Calculated properties

## amorphous 2:3:1 indium-gallium-zinc oxide, O atom (bonded to 1 In and 2 Ga at 1.82 to 2.25 Å), quenched structure 3, no defects
r2SCAN results
remark: such values missed their lab check; a learned potential made the glass
¹⁷O C_Q: 5.51 MHz
asymmetry ηQ of the quadrupole coupling tensor: 0.51

## monoclinic (P21/c) Hf0.5Zr0.5O2 with Al on 6.25% and Gd on 6.25% of cation sites and compensating vacancies on 3.12% of O sites, stress-free, Hf14Zr14Al2Gd2O62 SQS supercell, one configuration
r2SCAN results
remark: not checked against measurements; a more distorted form of the stress-free monoclinic phase is lower
energy relative to the polar orthorhombic Pca2_1 phase: -36.9 meV per formula unit

## CoCp2 adsorbed on Co/Si-terminated CoSi(100) precovered with 6.4 Cl per nm², supercell area of 1.56 nm²
rev-vdW-DF2 results
remark: this method missed its lab check on clean surfaces; includes a transfer of charge that depends on the cell, and is probably overstated; it binds differently on the clean surface
shift in adsorption energy vs. the clean surface (positive if weaker): -0.81 eV

## O vacancy decorated with 2 H atoms in the interfacial region of Al2O3 on Al0.25Ga0.75N(0001), interface 1 between Al0.25Ga0.75N (Ga face, (0001)) and amorphous Al2O3, 0.8 Å into the Al2O3
r2SCAN results
remark: one site in one model; this method missed its lab check
length of the O-H bond, charge +2: 0.976 Å
O-H stretch harmonic vibrational frequency in the +2 charge state: 3567 1/cm
anharmonic O-H stretch wavenumber, charge state +2: 3372 1/cm
harmonic ω(O-D) at charge state +2: 2597 1/cm
anharmonic O-D stretch wavenumber at charge state +2: 2493 1/cm